{"compound": "bare Ru(0001)", "system": "reaction Ru(EtCp)(dmpd) → C14H19Ru* + H* (by C-H scission; Ru(EtCp)(dmpd) = (2,4-dimethylpentadienyl)(ethylcyclopentadienyl)ruthenium) at a full inhibitor layer of ethanol (bound by EtOH → C2H5O* + ½ H2; 5.7 per nm²), 1.57 nm² cell", "method": "r²SCAN+rVV10", "remark": "an unconfirmed saddle; the inhibitors move aside, over an unknown barrier", "reacting C-H distance at the transition state [Å]": 1.69, "reacting H-Ru distance at the transition state [Å]": 1.69, "reacting C-Ru distance at the transition state [Å]": 2.37}